First-principles data

Within hybrid DFT (HSE06), tetragonal Cu5Co3 (P4/mmm) is found to have an average DOS within approximately ±0.2 eV of the Fermi level of 0.329 states/eV per atom, a spin polarisation of the electronic states near the Fermi level of -45.94 % and a largest single-site spin moment (m_max) of 2.149 Bohr magnetons.